First-principles data

PET-OMat-S (machine-learned potential) predicts that SbGaAlP3 [P3m1] has a V/N of 24.0 Å3/atom.

MACE-MPA-0 (machine-learned potential) gives palladium ditelluride (PdTe2) [P-3m1] (-2% biaxial strain in the (0001) plane) a strain energy of 6.341 meV/atom and a mean in-plane stress (negative in compression) of -1.997 GPa.

Measurements on TiO2 (anatase, I41/amd) find a hole mass of 0.8 m_e. GGA-PBEsol predicts that titania (TiO2) [P6222] (remark: doubtful) has a hole effective mass (harmonic mean over directions) of 1.656 m₀.

MACE-MPA-0 (machine-learned potential) gives CuAu-ordered InGaSb2 a V/N of 32.9 Å3/atom.

PET-MAD-S 1.6 (machine-learned potential) predicts that a sheet of InGaS2 (-2% biaxial strain in its plane) has a strain energy of 7.557 meV/atom and an average in-plane stress σ2D (+ tensile, − compressive) of -2.103 N/m.

GGA-PBEsol gives Sr2GeMnO6 [P-3m1] (at 6 GPa) (remark: not the ground state) a V/N of 11.7 Å3/atom.

GGA-PBE gives TiMoCN [P3m1] (-0.5% uniaxial strain along [1-100]) a density of electronic states g(E) within roughly 0.2 eV on either side of the Fermi level of 0.370 states/eV per atom, a strain energy of 0.397 meV/atom and a uniaxial stress (tension positive) of -2.315 GPa.

PBE+U gives Ni4MnGeO8 [F-43m] a V/N of 10.4 Å3/atom.

WC gives In2GaAs2Sb [P-3m1] (remark: doubtful: it includes the strain energy of another functional's geometry) a ΔEf of -0.02 eV per atom.

PET-MAD-S 1.6+D3(BJ) (machine-learned potential) predicts that BiSb3SeTe5 [R3m] (-0.75% uniaxial strain along [001]) has a V/N of 32.2 Å3/atom.

WC predicts that FeNi2O4 [Fd-3m] (+1% biaxial strain in the (001) plane) (remark: doubtful) has a density of electronic states g(E) within roughly 0.4 eV on either side of the Fermi level of 0.765 states/eV per atom, a strain energy of 0.552 meV/atom and a mean in-plane stress (negative in compression) of 1.086 GPa.

PBE+D3(BJ) predicts that NbWS4 [P-3m1] has a ρ of 6.229 g/cm3, an average nearest-neighbor distance of 2.434 Å, a unit-cell edge length a of 3.224 Å, a c of 23.98 Å and an average Nb-site bond length (6 nearest neighbors) of 2.449 Å.